Simulation summary

When La3Mg2Pt3 in #193 is calculated with DFT (r2SCAN), the absorption cross section per unit volume of a small sphere in water from 400 to 700 nm is 22 μm²/μm³ and the absorption cross section per unit volume of a small sphere in water from 700 to 1350 nm is 5.4 μm²/μm³.
When MgO in #136 is calculated with DFT (r2SCAN), the absolute value of eQV_zz/h at the oxygen nucleus is 0.421 MHz and the O NQR frequency ν_NQR (highest line) is 0.118 MHz.